Calculated properties

- bare Cu(111), reaction HfCp2Cl2 → C10H9Cl2Hf* + H* (by C-H scission; HfCp2Cl2 = dichlorobis(cyclopentadienyl)hafnium), 0.88 nm² cell: RPBE//r²SCAN+rVV10 (remark: not checked against measurements) ΔE_rxn (separated reactants → adsorbed products) 2.19 eV
- cubic tungsten [#223], F_{i} migration, at 1 bar F2, assuming a dilute solution and no compound formation: RPBE + harmonic transition-state theory on rescaled r²SCAN geometries and vibrations (remark: not checked against measurements) common logarithm of the permeability coefficient in atoms per metre per second at 100 °C -23.8, common logarithm of the permeability coefficient in atoms per metre per second at 400 °C -5.4, common logarithm of the permeability coefficient in atoms per metre per second at 800 °C 3.2
- wurtzite GaN [P63mc], Co on Ga's site: HSE06 hybrid DFT (remark: less sure for a partly filled d or f shell; the host's gap may be too narrow; this method missed its lab check) (0/-) defect level above the top of the valence band 1.47 eV, (0/-) defect level below the bottom of the conduction band 1.75 eV
- gas-phase reaction AlMe2(OiPr) → AlMe(OiPr) + Me: ωB97M-V//PBE0-D3(BJ) (remark: not checked against measurements) BDE at 298 K 356.8 kJ/mol, ΔrG (298 K, 1 bar) 312 kJ/mol, ΔrG (500 K, 1 bar) 280 kJ/mol, ΔrG (700 K, 1 bar) 248 kJ/mol
- a-InGaZnO (In:Ga:Zn = 4:2:3), O atom (bonded to 1 In and 1 Ga; 2.94 Å from the defect) at an O vacancy (charge 0; the missing O was bonded to 2 In, 1 Ga and 1 Zn; nearest metals In at 1.7 Å, Zn at 1.9 Å, In at 2.5 Å, Ga at 2.6 Å and Zn at 3.5 Å): r2SCAN meta-GGA (remark: such values missed their lab check; a learned potential made the glass; it may ionize in a larger cell) C_Q(¹⁷O) 4.92 MHz, quadrupolar asymmetry 0.45
- CH3CCH_ads → CH2CCH_ads + H_ads step on the Ru/Si-terminated surface of CsCl-type RuSi(110): harmonic transition-state theory on optB88-vdW//rev-vdW-DF2 (remark: the same calculation in rev-vdW-DF2 missed its lab check on barriers) log10 of the forward rate constant in s⁻¹ at 200 °C 5.6, log10 of the forward rate constant in s⁻¹ at 300 °C 6.8, log10 of the forward rate constant in s⁻¹ at 400 °C 7.6, log₁₀(k_−1/s⁻¹), reverse step, per site with θ = 1 for each reacting adsorbate, T = 300 °C 10.0, log10 of the fraction of gas-phase collisions with the surface that lead to reaction at 300 °C 0.0
- TiN(001)/amorphous SiO2/TiN(001) with an excess of 1.7 O atoms nm⁻², N atom (bonded to 1 Si at 1.74 Å and 4 Ti at 2.13 to 2.51 Å; 0.7 Å outside the electrode's outer plane) in a stack: r²SCAN ΔSCF (remark: atoms' shifts narrowly missed their lab check; one small model of the interface) XPS binding energy of N 1s with respect to the Fermi level, calibrated to a single experimental line 396.87 eV, XPS binding-energy shift of N 1s referenced to the average line in the electrode's interior -0.35 eV
- the gas-phase dissociation Te(OMe) → Te + OCH3: CCSD(T)//ωB97X-D3(BJ) (remark: not checked against measurements) BDE at 0 K 2.14 eV
- isolated neutral Al–Sc atom pair, lowest state found, E(AB) − E(A) − E(B): scalar-relativistic MP2 (remark: not checked against measurements) interatomic potential at 1.6 Å 6.470 eV, interatomic potential at 1.8 Å 3.043 eV, interatomic potential at 2 Å 1.607 eV, interatomic potential at 2.2 Å 0.312 eV, interatomic potential at 2.4 Å -0.299 eV
- MgCl2(10-14), reaction Mg* + 2 Cl* + 2 C2H6(g) → Mg vacancy + Mg(C2H5)2(g) + 2 HCl(g) at a top Mg atom (originally bonded to 5 Cl), periodic surface cell, 1.56 nm² in area: RPBE//r²SCAN+rVV10 (remark: r2SCAN+rVV10 missed its lab check on which materials etch) net reaction energy per atom removed 6.71 eV
- Hf(NEt2)4 adsorbed on amorphous SiO2 with 4.1 OH per nm², coverage 0.34 per nm², reacted: HfC16H41N4 (with H from the surface, on O): RPBE-D3//r²SCAN+rVV10 (remark: the same calculation in r2SCAN+rVV10 missed its lab check; one small patch, and a learned potential made the glass; the surface is metastable, as it has a lower form; other products may be lower) reactive adsorption energy from the gas (negative if exothermic) -2.22 eV
- amorphous In-Zn oxide (In:Zn = 1:5), Zn atom (bonded to 4 O; 2.57 Å from the defect) at interstitial H (charge +1; as a hydroxyl; nearest metals Zn at 2.5 Å, Zn at 2.5 Å, Zn at 2.5 Å, Zn at 2.6 Å and Zn at 2.7 Å): LAK on r²SCAN geometries (remark: such values missed their lab check; a learned potential made the glass) ⁶⁷Zn quadrupolar coupling constant C_Q 17.7 MHz
- oxygen vacancy in TiN(001)/m-HfO2(010)/TiN(001) stack with 7.5 extra O atoms per nm², distance to the outermost electrode plane 10.0 Å, interface 1, in HfO2 (monoclinic), coordination 3 Hf, sheet density 9.4×10¹³ cm⁻²: LAK (remark: one site in one model; another charge is nearly as low) defect charge state with EF aligned to the electrode Fermi level 1 e, Bader electron transfer from the defect to the electrode 0.37
- EI fragmentation of gaseous B(CF3) to B⁺ (B(CF3) + e⁻ → B⁺ + CF3 + 2e⁻): B2GP-PLYP-D3(BJ)//ωB97X-D3(BJ) (remark: not checked against measurements) thermodynamic threshold energy at 0 K 11.68 eV
- gaseous Zr(CF3)(OMe)3, name: trimethoxo(trifluoromethyl)zirconium: binary-encounter-Bethe (BEB) theory on Hartree-Fock orbitals with an ωB97M-V threshold (remark: not checked against measurements; Hartree-Fock's electronic state may differ from DFT's) kiz (Maxwellian, Te = 2 eV) 1.9e-16 m³/s, kiz (Maxwellian, Te = 3 eV) 2e-15 m³/s, kiz (Maxwellian, Te = 5 eV) 1.6e-14 m³/s, kiz (Maxwellian, Te = 10 eV) 1e-13 m³/s
- amorphous In-Ga-Zn oxide (In:Ga:Zn = 2:2:1), O atom (of a hydroxyl; neighbours Ga at 1.82 Å (which has 4 O), In at 2.13 Å (6 O); H at 1.010 Å; 1.01 Å from the defect) at interstitial H (charge +1; as a hydroxyl; nearest metals Ga at 2.3 Å, Ga at 2.3 Å, Zn at 2.4 Å, Zn at 2.5 Å and In at 2.6 Å), 1 eV broadening, energy scale calibrated to ZnO's measured peak: LAK with a full core hole on r²SCAN geometries (remark: not checked against measurements; a learned potential made the glass; includes a lasting rearrangement of the glass) peak absorption cross section at the oxygen K edge (1st peak out of 3) 0.84 Mb, O K-edge XAS peak cross-section (peak 2 of 3) 1.40 Mb, O K-edge XAS peak height (absolute cross section, 3rd of 3 peaks) 0.51 Mb
- Ni2Si [Pnma], 0.2 at.% excess Si: r²SCAN + transition-state theory with r²SCAN vibrations (remark: this method missed its lab check on diffusion in compounds; a lower path may exist) -d ln D/d(1/kBT) at 300 °C, D being the net-transport (not tracer) diffusivity of Si along b 1.02 eV, log10 of the mass-transport (non-tracer) diffusion coefficient of Si along the b axis in cm²/s at 100 °C -22.6, log10 of the mass-transport (non-tracer) diffusion coefficient of Si along the b axis in cm²/s at 300 °C -17.2, log10 of the mass-transport (non-tracer) diffusion coefficient of Si along the b axis in cm²/s at 400 °C -15.9, frequency factor D0 of the silicon net-transport diffusivity (not the tracer value), b-axis direction 7e-09 cm²/s, activation volume ΔV* of the net-transport diffusion coefficient of Si along b (not the tracer coefficient) -0.82 atomic volumes
- amorphous indium-gallium oxide (3:1 In:Ga), In atom (neighbours O at 2.11, 2.12, 2.14, 2.19 and 2.20 Å; nearest metal Ga at 2.91 Å; 2.12 Å from the defect) at an O vacancy (charge +1; the missing O was bonded to 1 In and 2 Ga; nearest metals Ga at 1.7 Å, In at 2.1 Å, Ga at 2.1 Å, Ga at 3.2 Å and In at 3.2 Å): LAK on r²SCAN geometries (remark: a learned potential made the glass; this form is never the stable one in HSE06) s contribution to the local spin moment in the PAW sphere 0.015 electrons, l = 1 projected spin population in the atom's PAW augmentation sphere 0.030 electrons, d contribution to the atomic spin moment inside the PAW sphere 0.018 electrons
- monoclinic CuAl [#12], native Cu interstitial (Cu_{i}), lattice parameter β = 125 deg: r2SCAN meta-GGA (remark: not checked against measurements) defect formation energy (effective), E_f^eff, for the on-stoichiometry crystal at 300 °C 0.53 eV
- substitutional N on the O site in amorphous In-Ga-O (In:Ga = 1:1), on a threefold O site with In neighbors at 2.05, 2.06 and 2.09 Å in the pristine host, Fermi energy at the conduction band edge, with respect to ½N2 and ½O2: DD-PBE0 (remark: a learned potential made the glass; not checked against measurements, and a related check on crystals missed; one site in one model) E_f (q = +1) 5.42 eV, E_f (q = -1) 3.86 eV
- Si dangling bond (backed by two Si and one O) with P in place of the Si near the interface of Al2O3 on Si(001), distance from interface 2 0.6 Å, within Si, underside (001) face adjoining Al2O3: HSE06 hybrid DFT (remark: one site in one model) total spin moment in charge state -1 1 μB, shortest interatomic distance from the P atom to a bonded neighbour, Si, charge state -1 2.252 Å, partial charge of the phosphorus atom from intrinsic atomic orbitals, charge state -1 -0.14 e, maximum on-site spin moment from Hirshfeld partitioning, on P, charge state -1 0.63 μB
- (H2)_i in amorphous In–Ga–Zn–O (In:Ga:Zn = 1:3:2), mean of void-adjacent sites: HSE06 + transition-state theory with r²SCAN prefactors (remark: a learned potential made the glass; not checked against measurements) log10(Γ/s⁻¹) of the minimum-barrier H2 → H(metal) + hydroxyl transition, q = 0, T = 100 °C 2.4, log10(Γ/s⁻¹) of the minimum-barrier H2 → H(metal) + hydroxyl transition, q = 0, T = 250 °C 5.2, log10(Γ/s⁻¹) of the minimum-barrier H2 → H(metal) + hydroxyl transition, q = 0, T = 400 °C 6.6
- germanium-doped, cation-deficient Al0.75Sc0.25N, hexagonal BN-like polymorph with planarity enforced, 6.25% dopant and 2.08% compensating vacancies on cation sites, fully relaxed, single Al32Sc12Ge3N48 SQS: HSE06 on r²SCAN+rVV10 geometries (remark: not checked against measurements) valence-band-edge shift from the wurtzite phase, referenced to the anions 0.42 eV, conduction-band offset relative to the wurtzite phase, aligned at the anions -0.20 eV
- asymmetric 33.6° grain boundary (-2 -13 5)/(-3 -3 2) (Σ33) in CsCl-type NiAl: RPBE (remark: not checked against measurements) EGB 1.06 J/m2
- P-adsorbed PtSi(011) (Si termination, axis order b < a < c), slab area 1.58 × 10⁻¹⁴ cm² per cell: rev-vdW-DF2 (remark: not checked against measurements) integral formation energy per adsorbate at 0.6 nm⁻², PH3(g)/H2(g) references -0.23 eV, integral formation energy per adsorbate at 2.5 nm⁻², PH3(g)/H2(g) references -0.55 eV, integral formation energy per adsorbate at 5.1 nm⁻², PH3(g)/H2(g) references -0.54 eV, integral formation energy per adsorbate at 7.6 nm⁻², PH3(g)/H2(g) references -0.54 eV, integral formation energy per adsorbate at 10.1 nm⁻², PH3(g)/H2(g) references -0.48 eV
- hydrolytic cleavage of the Si-Si bond of SiH2(OH)-SiH2F in liquid water (cluster model for Si), extra explicit H2O: 3, medium: pure water, mechanism: associative: PBE0-D3(BJ)/SMD//B3LYP-D4 (remark: this method missed its lab check; the change with temperature is unreliable) log₁₀(k_TST/s⁻¹) per bond (pure H₂O, 80 °C) -3.4, log₁₀(k_TST/s⁻¹) per bond (pure H₂O, 160 °C) -2.1
- elementary step SiCH3* + H* → CH4* + Si* on NiSi2(111) with Si termination: rev-vdW-DF2 (remark: not checked against measurements) ΔrE for separately adsorbed species -0.07 eV
- initially bare (110)-oriented InP after a surface uptake of 4.1 × 10¹⁴ HF/cm², removal of one surface atom as InF(g), periodic surface cell, 1.47 nm² in area: r²SCAN+rVV10 (remark: not checked against measurements; a rebuilt layer, which a real surface needn't reach; an upper bound) energy cost of removal at the easiest site found, with any ligands abstracted from the surface 3.15 eV
- gas-phase dissociation ZnMe(StBu)⁻ → ZnMe + StBu⁻: ωB97M-V//ωB97X-D3(BJ) (remark: not checked against measurements) E_diss at 0 K 1.46 eV
- bixbyite indium(III) oxide, Al on the In site (Al_{In}), In site, CN = 6 (O), d_avg = 2.19 Å, M = 1 μB (q = +1), 0 μB (q = 0), metastable at q = 0: HSE06 hybrid DFT (remark: from an extrapolated curve; such values missed their lab check) Franck–Condon relaxation energy in charge state +1 after a vertical transition from charge state 0 0.94 eV, Huang–Rhys factor on the q = +1 potential energy surface, starting from the q = 0 structure 24
- gaseous ScEt3: PBE0-D3(BJ) Sc-C bond distance, center to ligand 2.175 Å, IAO partial charge of the central Sc atom 1.30 e, Bader partial charge on the Sc centre 1.83 e
- the aqueous cleavage of the Sn-N bond of Sn(OH)3-NHSn(OH)3 (a cluster model of the oxidised surface of a nitride of Sn) by F⁻, 3 further explicit waters, etchant at 1 mol/L, a path on which the metal first binds the new group: ωB97M-V/SMD//B3LYP-D4 (remark: this method missed its lab check; includes the metal's uptake of water; the metal may hold too few waters; forms with a further bridge, which can be much lower, were left out) E_elec(RC) rel. to isolated reactants -183.9 kJ/mol, electronic energy of transition state 1 (tin–fluorine bond formation) referenced to the infinitely separated reactants -173.2 kJ/mol, electronic energy of the intermediate (bond intact, new non-water ligand on the metal) relative to separated reactants -222.5 kJ/mol, electronic energy ΔE of the second TS (rupture of the Sn–N bond) measured from the separated reactants -151.7 kJ/mol, product complex (PC) electronic energy relative to infinitely separated reactants -214.3 kJ/mol